First-principles data

compound & space group & system & functional & remark & result \\
\hline
WC-type ruthenium monoboride & - & - & r2SCAN & - & basal-plane ρλ 7.989 10⁻¹⁶ Ω m²; ρλ along the c-axis 25.07 10⁻¹⁶ Ω m² \\
VWS2Te2 & P-6m2 & - & r2SCAN+rVV10 & - & density of states within about 0.2 eV of the Fermi energy 0.476 states/eV per atom; spin polarization near E$_{F}$ 24.79 %; highest spin moment of any atom 1.222 μ_B \\
ordered In$_{0.75}$Ga$_{0.25}$P$_{0.5}$Sb$_{0.5}$ & Cm, #8 & - & HSE06 & - & calculated direct gap E$_{g}$,dir 0.323 eV \\
calcium silicide (Ca$_{2}$Si$_{3}$) & Immm, #71 & - & r2SCAN & - & density of states within about 0.2 eV of the Fermi energy 0.403 states/eV per atom; orientationally averaged unscreened plasma frequency 5.564 eV; bulk resistivity × MFP, directional mean 13.33 10⁻¹⁶ Ω m² \\
ZrAgAu4 & F-43m & - & HSE06 & without LO-TO splitting & highest Γ-point phonon frequency 247 cm^-1 \\
BaSrSc4S4Se4 & C222 & - & r2SCAN & - & effective mass of electrons 0.93 m0 \\
YFe$_{2}$Zn intermetallic & R3m, #160 & - & r2SCAN & - & density of states within about 0.2 eV of the Fermi energy 0.646 states/eV per atom; Fermi velocity averaged over the Fermi surface 2.984 10⁵ m/s; spin polarization near E$_{F}$ -35.50 %; highest spin moment of any atom 2.618 μ_B \\
CaMnSn & P4/nmm & - & MACE-MPA-0 (machine-learned potential) & not the ground state & E$_{form}$ -0.3 eV per atom \\
HgAg$_{2}$SiOTe$_{3}$ & Cm, #8 & - & HSE06 & - & lowest ω$_{opt}$(Γ) (< 0 if imaginary) 21.98 cm^-1 \\
RbLaIn2Br6 & R3 & - & r2SCAN & - & lowest ω$_{opt}$(Γ) (< 0 if imaginary) 31.69 cm^-1; average high-frequency dielectric constant 3.404; zero-frequency electronic refractive index (directional average) 1.845; optical birefringence (extraordinary minus ordinary) -0.035 \\
YKSeTe & R3m, #160 & - & PBEsol & - & V/N 31 Å³ per atom \\
Rh$_{2}$CdAu$_{3}$Zn$_{6}$ intermetallic & I4mm, #107 & - & r2SCAN & - & E$_{form}$ -0.3 eV per atom \\
ScSnO2 & R-3m & on the lattice of InSnO2 & LDA & - & calculated electronic band gap 0.0 eV \\
LuMo2Si2 & I4/mmm & - & PBEsol & without LO-TO splitting & highest Γ-point phonon frequency 488 cm^-1 \\
lanthanum iron germanide (LaFe$_{2}$Ge$_{2}$) & I4/mmm, #139 & +0.8% axial strain in the [100] direction & r2SCAN & - & V/N 17 Å³ per atom \\
ordered Mg$_{0.25}$Cd$_{0.5}$Zn$_{0.25}$S & R3m, #160 & - & PBEsol & - & second-order elastic constant C$_{13}$ 44.56 GPa; second-order elastic constant C$_{33}$ 109.2 GPa; second-order elastic constant C$_{44}$ 16.74 GPa; Poisson's ratio (Hill) 0.358; v$_{L}$ (polycrystal) 4.710 km s⁻¹; shear sound speed (polycrystalline) 2.217 km s⁻¹ \\
ordered Mg$_{0.4}$Hg$_{0.6}$Se$_{0.6}$Te$_{0.4}$ & R3m, #160 & +1.5% (0001) biaxial strain & r2SCAN & - & strain energy E$_{s}$ 3.301 meV atom⁻¹; average in-plane normal stress (+ tensile, − compressive) 1.131 GPa \\
ordered Cd$_{0.5}$Zn$_{0.5}$S$_{0.25}$Te$_{0.75}$ & P3m1, #156 & - & PBEsol & - & V/N 29 Å³ per atom \\
LaCoAl5 & P4/mmm & - & HSE06 & without LO-TO splitting & highest Γ-point phonon frequency 389 cm^-1 \\
Hf$_{3}$Ge$_{3}$N$_{8}$ & R$\bar{3}$m, #166 & - & mBEEF & - & V/N 12 Å³ per atom \\
CaKI$_{2}$Br & P1, #1 & - & LDA & doubtful: it includes the strain energy of another functional's geometry & E$_{form}$ -2.0 eV per atom \\
barium lanthanum niobium oxide (Ba$_{2}$LaNbO$_{6}$) & R$\bar{3}$, #148 & - & r2SCAN & without LO-TO splitting & highest Γ-point phonon frequency 765 cm^-1 \\
ordered Mg$_{0.75}$Zn$_{0.25}$SiAs$_{2}$ & P1, #1 & - & mTASK & doubtful & effective mass of electrons 0.24 m0 \\
ordered AlSe$_{0.5}$S$_{0.5}$ & Pmn2$_{1}$, #31 & - & PET-MAD-S 1.6 (machine-learned potential) & - & E$_{form}$ -0.9 eV per atom \\
SnCd$_{2}$SeS$_{3}$ & Cm, #8 & - & r2SCAN & - & V/N 28 Å³ per atom \\
HfIr$_{2}$Ga intermetallic & I4/mmm, #139 & -2.4% (001) biaxial strain & HSE06 & without LO-TO splitting & highest Γ-point phonon frequency 217 cm^-1 \\
Mg3Cd2HgTe6 & P3m1 & - & PBEsol & without LO-TO splitting & highest Γ-point phonon frequency 270 cm^-1 \\
lutetium oxide (LuO$_{2}$) & P$\bar{1}$, #2 & - & r2SCAN+rVV10+SOC & - & V/N 12 Å³ per atom \\
ordered Ga$_{1.5}$Al$_{0.5}$O$_{3}$ & R$\bar{3}$, #148 & - & LDA & doubtful: it includes the strain energy of another functional's geometry & E$_{form}$ -2.5 eV per atom \\
Hf2ZnN & R-3m & - & HSE06 & - & bulk modulus 148 GPa \\
Hf$_{2}$N$_{2}$S & P$\bar{3}$m1, #164 & - & PET-OMAD-S (machine-learned potential) & - & V/N 14 Å³ per atom \\
Zn$_{4}$O$_{3}$S & I$\bar{4}$2m, #121 & external pressure of 12 GPa & DD-r2SCANH & - & calculated electronic band gap 3.2 eV \\